Crystal & Functional & Remark & ΔH‡(298 K) relative to separated reactants on the singlet surface [kJ mol⁻¹] \\
\hline
gas-phase reaction of RhCl(CO) with H$_{2}$ giving the oxidative-addition product RhH$_{2}$Cl(CO) & ωB97M-V//ωB97X-D3(BJ) & this method missed its lab check on activation energies; spin-contaminated & 20.8 \\